First-principles data

Task: estimate the HSE06 hybrid DFT result for Mg3CdO4 [Cmmm].
Answer: shear modulus (Hill average) 96.88 GPa, Young's modulus (Hill average) 241.6 GPa, Poisson's ratio (Hill average) 0.247, longitudinal speed of sound in a polycrystal 7.579 km/s, transverse speed of sound in a polycrystal 4.396 km/s and elastic Debye temperature 667.0 K

Q: What does GGA-PBEsol give for Ga4AlAsN6 [R3] (remark: doubtful: the cell is unstable against strain in DFT)?
A: The shear modulus (Hill average) is 51.52 GPa, the Young's modulus (Hill average) is 140.4 GPa, the elastic constant C11 is 251.6 GPa, the elastic constant C12 is 179.0 GPa, the elastic constant C13 is 95.19 GPa and the elastic constant C33 is 292.1 GPa.

Q: What does MACE-MPA-0 (machine-learned potential) give for Zr3NbCN3 [P4/mmm, tetragonal]?
A: The shear modulus (Hill average) is 140.1 GPa, the Young's modulus (Hill average) is 358.4 GPa, the elastic constant C11 is 526.7 GPa, the elastic constant C12 is 143.1 GPa, the elastic constant C13 is 137.7 GPa and the elastic constant C33 is 548.9 GPa.

Q: What does EAM (force field) give for Co2CuAl [P4/mmm]?
A: The shear modulus (Hill average) is 35.55 GPa, the Young's modulus (Hill average) is 93.95 GPa, the elastic constant C11 is 106.9 GPa, the elastic constant C12 is 81.61 GPa, the elastic constant C13 is 73.09 GPa and the elastic constant C33 is 120.5 GPa.

Q: What does vdW-DF-C09 give for WPtSe2Te2 [P-3m1, trigonal] (remark: doubtful: differences from other cells or methods may come from unequal k-meshes, smearings or other settings)?
A: The shear modulus (Hill average) is 30.77 GPa, the Young's modulus (Hill average) is 77.46 GPa, the elastic constant C11 is 138.1 GPa, the elastic constant C12 is 36.31 GPa, the elastic constant C13 is 38.49 GPa and the elastic constant C33 is 47.17 GPa.

Q: What does SevenNet-0 (machine-learned potential) give for Ag7Cd [Fm-3m, cubic] (cell parameters taken from Ag7In)?
A: The shear modulus (Hill average) is 14.69 GPa, the Young's modulus (Hill average) is 41.60 GPa, the elastic constant C11 is 95.49 GPa, the elastic constant C12 is 76.50 GPa, the elastic constant C44 is 19.67 GPa and the Poisson's ratio (Hill average) is 0.416.

Q: What does PET-OMat-S (machine-learned potential) give for ordered Mg0.4Cd0.6S0.8Se0.2 [I-4m2, tetragonal]?
A: The shear modulus (Hill average) is 17.86 GPa, the Young's modulus (Hill average) is 48.06 GPa, the elastic constant C11 is 81.41 GPa, the elastic constant C12 is 30.15 GPa, the elastic constant C13 is 44.87 GPa and the elastic constant C33 is 64.67 GPa.

Q: What does r2SCAN meta-GGA give for Mg3RuPd2InPb2 [Amm2] (on the lattice of Mg3RuPd2InGe2)?
A: The shear modulus (Hill average) is 44.09 GPa, the Young's modulus (Hill average) is 121.5 GPa, the Poisson's ratio (Hill average) is 0.378, the longitudinal speed of sound in a polycrystal is 4.728 km/s, the transverse speed of sound in a polycrystal is 2.095 km/s and the elastic Debye temperature is 274.7 K.

Q: What does PET-OMat-S (machine-learned potential) give for SnSi7C3Ge5 [R3m, rhombohedral]?
A: The shear modulus (Hill average) is 53.20 GPa, the Young's modulus (Hill average) is 132.9 GPa, the elastic constant C11 is 151.2 GPa, the elastic constant C12 is 53.91 GPa, the elastic constant C13 is 44.11 GPa and the elastic constant C33 is 212.1 GPa.

Q: What does r2SCAN+rVV10 give for Sc2SeTe2 [R-3m, rhombohedral]?
A: The shear modulus (Hill average) is 22.42 GPa, the Young's modulus (Hill average) is 54.72 GPa, the elastic constant C11 is 88.55 GPa, the elastic constant C12 is 20.86 GPa and the elastic constant C13 is 12.17 GPa.

Task: estimate the HSE06 hybrid DFT result for La2YO2 [I4/mmm, tetragonal].
Answer: shear modulus (Hill average) 20.61 GPa, Young's modulus (Hill average) 53.22 GPa, elastic constant C11 78.91 GPa, elastic constant C12 35.50 GPa, elastic constant C13 21.65 GPa and elastic constant C33 69.71 GPa

Task: estimate the SevenNet-0 (machine-learned potential) result for NbSTe [F-43m] (on the lattice of PtSTe).
Answer: shear modulus (Hill average) 8.55 GPa, Young's modulus (Hill average) 23.92 GPa, elastic constant C11 50.91 GPa, elastic constant C12 34.05 GPa, elastic constant C44 8.62 GPa and Poisson's ratio (Hill average) 0.400